{"formula": "reaction Ti(cyclo[CCHCHCHCH])(CH3)2(Cp)* → Ti(CH3)2(Cp)* + cyclo[CCHCHCHCH]* on Si-terminated C54-TiSi2(111)", "xc": "optB88-vdW//rev-vdW-DF2", "remark": "this method puts whole depositions too far uphill; the surface itself rearranges", "reaction energy relative to isolated adsorbed species, without coadsorbate interactions [eV]": 0.35}
{"formula": "clean Cu(111) surface", "case": "reaction C6H4N3* + H2O → benzotriazole + OH* at a full inhibitor layer of benzotriazole (bound by benzotriazole → C6H4N3* + ½ H2; 4.7 per nm²), 1.48 nm² supercell", "xc": "r2SCAN+rVV10", "remark": "this method missed its lab check on layers' densities and losses; other bonds change too", "overall reaction energy, separated reactants to separated products [eV]": 0.84, "product desorption energy [eV]": 1.33}
{"formula": "TiN(111) terminated by a full O overlayer where the next N plane would sit, with one H per three O", "case": "reaction Ru(tmm)(CO)3 → Ru(tmm)(CO)2* + CO (Ru(tmm)(CO)3 = tricarbonyl(trimethylenemethane)ruthenium), 0.93 nm² supercell", "xc": "RPBE//r2SCAN+rVV10", "remark": "not checked against measurements", "adsorbed-product state energy with respect to the isolated reactants [eV]": 1.87, "overall reaction energy, separated reactants to separated products [eV]": 1.72, "product desorption energy [eV]": -0.15}
{"formula": "elementary step RuOF4* + Si* → RuOF3* + SiF* on Ru(0001)", "xc": "r2SCAN+rVV10//rev-vdW-DF2", "remark": "this method puts whole depositions too far uphill", "reaction energy relative to isolated adsorbed species, without coadsorbate interactions [eV]": -1.67}
{"formula": "amorphous HfO2 surface with an OH density of 6.7 nm⁻²", "case": "reaction [C4H12NSi]* + Ru(tmm)(CO)3 → [C4H12NSi]Ru(tmm)(CO)2* + CO (Ru(tmm)(CO)3 = tricarbonyl(trimethylenemethane)ruthenium) at a full inhibitor layer of bis(dimethylamino)dimethylsilane (bound by SiMe2(NMe2)2 + H* → SiC4H12N* + C2H7N; 1.7 per nm²), less one molecule per cell,, 1.19 nm² supercell", "xc": "optB88-vdW//r2SCAN+rVV10", "remark": "not checked against measurements; one patch of a glass that a learned potential made", "adsorbed-product state energy with respect to the isolated reactants [eV]": 0.37, "overall reaction energy, separated reactants to separated products [eV]": 0.90}
{"formula": "the reaction CH2CCHC* → CH2C* + CHC* on Ir(111)", "xc": "RPBE//rev-vdW-DF2", "remark": "not checked against measurements", "reaction energy relative to isolated adsorbed species, without coadsorbate interactions [eV]": 0.24}
{"formula": "amorphous Al2O3 surface with an OH density of 7.2 nm⁻²", "case": "reaction [C2H3O2]* + MoCp2H2 → H* + [C2H3O2]MoH(C5H5)2* (MoCp2H2 = bis(cyclopentadienyl)dihydridomolybdenum) at a full inhibitor layer of acetic acid (bound by AcOH + OH* → C2H3O2* + H2O; 5.4 per nm²), 1.11 nm² supercell", "xc": "optB88-vdW//r2SCAN+rVV10", "remark": "not checked against measurements; one patch of a glass that a learned potential made; other bonds change too; the reference layer relaxed to a lower form; the slab has a lower form", "adsorbed-product state energy with respect to the isolated reactants [eV]": 1.11}
{"formula": "zinc-blende ZnS(110), with one H2S for each top Zn, a third of them split into SH and H", "case": "etch step *Zn + *SH + HBr(g) → *Zn-Br + H2S(g) (HBr turning SH into H2S), 1.22 nm² surface cell", "xc": "HSE06-D3(BJ)//r2SCAN+rVV10", "remark": "not checked against measurements; the product is barely a minimum; the reference surface relaxed to a lower form", "reaction energy with products still adsorbed, relative to the separated reactants [eV]": -0.14}
{"formula": "elementary step cyclo[C(CHCH3)CHCHCHCH]* + O* -> cyclo[C(CHCH2)CHCHCHCH]* + OH* on the Rh(211) surface", "xc": "optB88-vdW//rev-vdW-DF2", "remark": "not checked against measurements", "reaction energy relative to isolated adsorbed species, without coadsorbate interactions [eV]": -0.42}
{"formula": "a-SiCN:H with 39 at.% H (modeled as Si36N22C28H54)", "case": "reaction Si-CH3 + HBr → Si-Br + CH4 of one molecule with one Si-CH3 bond, search over bonds of this kind, lowest result", "xc": "r2SCAN+rVV10", "remark": "this method missed its lab check on reaction energies; the glass is a bond-switching model", "ΔEr (free gas + empty glass → reacted glass + free gaseous byproduct, < 0 if favorable) [eV]": -1.37}
{"formula": "methylated a-SiO2 (SiOCH model) with 2.8 Si-CH3 and 1.4 OH per nm²", "case": "reaction [C8H18O3P]* + Ru(tmm)(CO)3 → [C8H18O3P]Ru(tmm)(CO)2* + CO (Ru(tmm)(CO)3 = tricarbonyl(trimethylenemethane)ruthenium) at a full inhibitor layer of octylphosphonic acid (bound by OctPO3H2 + OH* → PC8H18O3* + H2O; 0.7 per nm²), 1.45 nm² supercell", "xc": "rev-vdW-DF2//r2SCAN+rVV10", "remark": "not checked against measurements; one patch of a glass that a learned potential made; the slab may have a lower form", "adsorbed-product state energy with respect to the isolated reactants [eV]": 1.05}
{"formula": "2×1-reconstructed clean Si(001)", "case": "reaction Si2H6(g) → Si2H5* + H* (dissociative adsorption; Si2H5 goes to the Ge atom and H to the Si atom) at neighbouring atoms of two dimers in one row (bare Si and bare Ge), 2.36 nm² surface cell", "xc": "rev-vdW-DF2//r2SCAN+rVV10", "remark": "not checked against measurements; a state with two lone dangling bonds may have a lower, spin-polarized form", "energy change on going from the separated reactants to the product [eV]": -1.62}
{"formula": "H/Si(100)-(2×1) at one H per dimer atom", "case": "reaction Si-H* + HfCp(OMe)3 → Si-OMe* + HfH(C5H5)(OMe)2 (HfCp(OMe)3 = (cyclopentadienyl)trimethoxohafnium), 1.18 nm² supercell", "xc": "optB88-vdW//r2SCAN+rVV10", "remark": "not checked against measurements", "adsorbed-product state energy with respect to the isolated reactants [eV]": -0.24, "overall reaction energy, separated reactants to separated products [eV]": 0.62, "product desorption energy [eV]": 0.87}
{"formula": "SiF2CH3* → CH3* + SiF2* on Ni/Si-terminated NiSi(111)", "xc": "rev-vdW-DF2", "remark": "not checked against measurements", "reaction energy relative to isolated adsorbed species, without coadsorbate interactions [eV]": -0.38}
{"formula": "porous OSG (SiCOH) network of composition Si27C18O45H54 with three Si atoms for every two methyl groups", "case": "reaction Si-O + H2O → Si-OH + H-O of one molecule with one Si-O bond, for one representative 1.63 Å Si–O bond, attacked Si coordinated by 3 O and 1 C, leaving O by 2 Si, Si–O–Si angle 134°", "xc": "r2SCAN on r2SCAN+rVV10 geometries", "remark": "the same calculation in r2SCAN+rVV10 missed its lab check on reaction energies; the glass is a bond-switching model", "ΔE_rxn (vs. free molecule + empty glass, negative = favourable) [eV]": -0.05}
{"formula": "Al(CH3)F2(ads) → Al(CH3)F(ads) + F(ads) on Al-terminated Al3Ti(110)", "xc": "RPBE//rev-vdW-DF2", "remark": "this method puts whole depositions too far uphill", "reaction energy relative to isolated adsorbed species, without coadsorbate interactions [eV]": 0.43}